Compound & Symmetry & Method & Result \\
\hline
orthorhombic W3PdB3 & Cmcm, orthorhombic & r2SCAN meta-GGA & per-atom electron population of the occupied W(5d) states 4.9; mean energy of the filled tungsten 5d states measured from the Fermi level -3.89 eV; per-atom electron population of the occupied Pd(4d) states 9.0; mean energy of the filled palladium 4d states measured from the Fermi level -5.10 eV; per-atom electron population of the occupied B(2p) states 2.6; mean energy of the filled boron 2p states measured from the Fermi level -5.69 eV \\
trigonal AgSb4Se7 & P-3m1, trigonal & r2SCAN+rVV10 & per-atom electron population of the occupied Ag(4d) states 9.8; mean energy of the filled silver 4d states measured from the Fermi level -4.06 eV; per-atom electron population of the occupied Sb(5s) states 1.9; mean energy of the filled antimony 5s states measured from the Fermi level -8.77 eV; per-atom electron population of the occupied Sb(5p) states 2.5; per-atom electron population of the occupied Se(4p) states 4.5 \\
monoclinic NaTl2NpS4 & P2/m, monoclinic & r2SCAN+rVV10 & per-atom electron population of the occupied S(3p) states 4.5; mean energy of the filled sulfur 3p states measured from the valence band edge -2.17 eV \\
monoclinic TlSb(CO3)2 & C2/c, monoclinic & r2SCAN+rVV10 & per-atom electron population of the occupied Sb(5p) states 1.4; mean energy of the filled antimony 5p states measured from the valence band edge -3.80 eV; per-atom electron population of the occupied C(2p) states 1.4; mean energy of the filled carbon 2p states measured from the valence band edge -6.06 eV; per-atom electron population of the occupied O(2p) states 4.7; mean energy of the filled oxygen 2p states measured from the valence band edge -3.42 eV \\